DFT results

## diamond(100)-(2×1):H, one H per dimer carbon atom, etch step (*C)CH3 → *CH + CH2(g) (CH2 leaving; once the site has reacted with 2 H2), A_cell = 1.01 nm²
HSE06-D3(BJ)//r2SCAN+rVV10 results
remark: r2SCAN+rVV10 missed its lab check on desorption; may include the relief of strain in an etched pit
reaction energy to separated products: 2.53 eV

## Si(110), with one H on each top Si atom, etch step (*Si)(*SiH)2Si• + Cl2(g) → (*Si)(*SiH)2SiCl + Cl(g) (the dangling bond taking Cl from Cl2), 1.25 nm² cell
rev-vdW-DF2//r2SCAN+rVV10 results
remark: not checked against measurements; other bonds change too; without the halogen atom's spin-orbit coupling
E(separated products) − E(separated reactants): -1.43 eV
adsorbed product complex energy with respect to the isolated reactants: -3.18 eV

## dissociation of adsorbed HCHO into adsorbed HCO and H on CH2CHCH2-precovered Ir(111) (2.9 CH2CHCH2 per nm²), slab cell with a surface area of 1.03 nm²
RPBE//rev-vdW-DF2 results
remark: not checked against measurements
Δ_rE for separately adsorbed species: -0.55 eV

## the reaction CH2CH(CH)O* + O* → CHCH(CH)O* + OH* on Rh(100)
r2SCAN+rVV10//rev-vdW-DF2 results
remark: not checked against measurements
Δ_rE for separately adsorbed species: 0.05 eV